Computed values

Compound & Symmetry & System & Method & Remark & Result \\
\hline
KYTe2 & R-3m & electrons & HSE06 + SOC & - & highest power factor normalised by the relaxation time at 300 K 13 ×10¹⁰ W/(m K² s); highest power factor normalised by the relaxation time at 600 K 36 ×10¹⁰ W/(m K² s); highest power factor normalised by the relaxation time at 900 K 64 ×10¹⁰ W/(m K² s) \\
Mg$_{3}$Sn$_{2}$O$_{7}$ (magnesium tin oxide) & Cmc2$_{1}$ & hole-type charge carriers & r²SCAN + SOC & The holes are so heavy that they may hop rather than move in bands, which the calculation assumes & highest power factor normalised by the relaxation time at 300 K 12 ×10¹⁰ W/(m K² s); highest power factor normalised by the relaxation time at 600 K 14 ×10¹⁰ W/(m K² s); highest power factor normalised by the relaxation time at 900 K 14 ×10¹⁰ W/(m K² s) \\
LiGeNbO$_{5}$ & Pnma & hole-type charge carriers & HSE06 + SOC & - & highest power factor normalised by the relaxation time at 300 K 12 ×10¹⁰ W/(m K² s); highest power factor normalised by the relaxation time at 600 K 18 ×10¹⁰ W/(m K² s); highest power factor normalised by the relaxation time at 900 K 20 ×10¹⁰ W/(m K² s) \\
Ca$_{2}$GeS$_{3}$ & Immm & hole-type charge carriers & r²SCAN + SOC & - & highest power factor normalised by the relaxation time at 300 K 38 ×10¹⁰ W/(m K² s); highest power factor normalised by the relaxation time at 600 K 74 ×10¹⁰ W/(m K² s); highest power factor normalised by the relaxation time at 900 K 90 ×10¹⁰ W/(m K² s) \\
Rb$_{2}$GeSe$_{3}$ & C2/m & conduction-band electrons & r²SCAN + SOC & - & highest power factor normalised by the relaxation time at 300 K 4.6 ×10¹⁰ W/(m K² s); highest power factor normalised by the relaxation time at 600 K 11 ×10¹⁰ W/(m K² s); highest power factor normalised by the relaxation time at 900 K 15 ×10¹⁰ W/(m K² s) \\
SrAgAs (strontium silver arsenide) & P6$_{3}$/mmc & conduction-band electrons & r²SCAN + SOC & The undoped crystal's own electrons and holes change the coefficient by 10 μV/K or more up to 10¹⁸ per cm³ at 600 K and up to 10¹⁹ at 900 K, and the second set's often at heavier doping and lower temperature too. Those values hang on the gap, and on giving electrons and holes the same relaxation time. r2SCAN usually makes a gap too narrow. HSE06 gives these bands a gap of 0.32 eV & highest power factor normalised by the relaxation time at 300 K 9.0 ×10¹⁰ W/(m K² s); highest power factor normalised by the relaxation time at 600 K 32 ×10¹⁰ W/(m K² s); highest power factor normalised by the relaxation time at 900 K 71 ×10¹⁰ W/(m K² s) \\
La3AgSiS7 & P63 & electrons & r²SCAN + SOC & - & highest power factor normalised by the relaxation time at 300 K 7.1 ×10¹⁰ W/(m K² s); highest power factor normalised by the relaxation time at 600 K 12 ×10¹⁰ W/(m K² s); highest power factor normalised by the relaxation time at 900 K 14 ×10¹⁰ W/(m K² s) \\
BiScS$_{3}$ (bismuth scandium sulfide) & P2$_{1}$/m & hole-type charge carriers & HSE06 + SOC & - & highest power factor normalised by the relaxation time at 300 K 7.9 ×10¹⁰ W/(m K² s); highest power factor normalised by the relaxation time at 600 K 16 ×10¹⁰ W/(m K² s); highest power factor normalised by the relaxation time at 900 K 22 ×10¹⁰ W/(m K² s) \\
CuGaSe2 & P3m1 & holes & r²SCAN + SOC & The undoped crystal's own electrons and holes change the coefficient by 10 μV/K or more up to 10²⁰ per cm³ at 300 K, up to 10²¹ at 600 K and up to 10²¹ at 900 K, and the second set's often at heavier doping and lower temperature too. Those values, of which some even have their sign reversed, hang on the overlap, and on giving electrons and holes the same relaxation time. r2SCAN can close a real gap. HSE06 gives these bands no gap & highest power factor normalised by the relaxation time at 300 K 5.3 ×10¹⁰ W/(m K² s); highest power factor normalised by the relaxation time at 600 K 12 ×10¹⁰ W/(m K² s); highest power factor normalised by the relaxation time at 900 K 14 ×10¹⁰ W/(m K² s) \\
ZnInGeAs$_{3}$ & Cm & hole-type charge carriers & HSE06 + SOC & - & highest power factor normalised by the relaxation time at 300 K 5.8 ×10¹⁰ W/(m K² s); highest power factor normalised by the relaxation time at 600 K 20 ×10¹⁰ W/(m K² s); highest power factor normalised by the relaxation time at 900 K 41 ×10¹⁰ W/(m K² s) \\
BiTiNbO6 & P1 & holes & r²SCAN + SOC & - & highest power factor normalised by the relaxation time at 300 K 19 ×10¹⁰ W/(m K² s); highest power factor normalised by the relaxation time at 600 K 28 ×10¹⁰ W/(m K² s); highest power factor normalised by the relaxation time at 900 K 32 ×10¹⁰ W/(m K² s) \\
LaZr3F15 & R3m & electrons & HSE06 + SOC & The electrons are so heavy that they may hop rather than move in bands, which the calculation assumes & highest power factor normalised by the relaxation time at 300 K 4.8 ×10¹⁰ W/(m K² s); highest power factor normalised by the relaxation time at 600 K 4.1 ×10¹⁰ W/(m K² s); highest power factor normalised by the relaxation time at 900 K 3.9 ×10¹⁰ W/(m K² s) \\
Ba$_{2}$Ta$_{6}$O$_{15}$(TeO$_{3}$)$_{2}$ & C2/m & conduction-band electrons & HSE06 + SOC & - & peak τ-scaled power factor σS²/τ at 300 K under the constraint abs(S) ≥ 100 μV K⁻¹ 16 ×10¹⁰ W/(m K² s) \\
SrSF & Cmce & conduction-band electrons & r²SCAN + SOC & - & highest power factor normalised by the relaxation time at 300 K 94 ×10¹⁰ W/(m K² s); highest power factor normalised by the relaxation time at 600 K 130 ×10¹⁰ W/(m K² s); highest power factor normalised by the relaxation time at 900 K 150 ×10¹⁰ W/(m K² s) \\
Ca$_{4}$Mg$_{4}$Fe$_{3}$H$_{22}$ (calcium magnesium iron hydride) & P$\bar{4}$3m & conduction-band electrons & r²SCAN + SOC & - & peak τ-scaled power factor σS²/τ at 300 K under the constraint abs(S) ≥ 100 μV K⁻¹ 4.1 ×10¹⁰ W/(m K² s) \\
Cs$_{2}$MgH$_{4}$ (cesium magnesium hydride) & I4/mmm & conduction-band electrons & r²SCAN + SOC & - & peak τ-scaled power factor σS²/τ at 300 K under the constraint abs(S) ≥ 100 μV K⁻¹ 13 ×10¹⁰ W/(m K² s) \\